Calculated properties

[r²SCAN] Ir₄RhCr₃ [I4/mmm]: average Bader volume of Cr = 9.4 Å3, average Bader volume of Rh = 13.9 Å3, average Bader volume of Ir = 16.8 Å3